1. wurtzite gallium mononitride, substitutional manganese on the gallium site complexed with a native nitrogen interstitial (Mn_Ga–N_i), charge -1, spin 2, about Cs symmetry, nucleus: Ga with 4 N at 1.92 to 1.96 Å, 3.19 Å from the atom with the most spin, mean of 2 alike: PBEsol on HSE06 geometries (remark: the isotropic part lacks core polarization) isotropic ⁶⁹Ga hyperfine coupling a 16.9 MHz, axial ⁶⁹Ga hyperfine coupling b (A∥ = a + 2b) 0.85 MHz
2. beta-gallium sesquioxide, substitutional zinc on the gallium site complexed with a hydrogen interstitial defect (Zn_Ga–H_i), charge +1, spin 1/2, on the Ga site with 4 O at a mean 1.84 Å, about C1 symmetry, nucleus: Ga with 4 O at 1.82 to 1.87 Å, 3.25 Å from the atom with the most spin: r²SCAN on HSE06 geometries (remark: the isotropic part lacks core polarization; in a test radical the isotropic part was over 25% off the all-electron value) isotropic ⁶⁹Ga hyperfine coupling a -29.0 MHz, axial ⁶⁹Ga hyperfine coupling b (A∥ = a + 2b) 0.68 MHz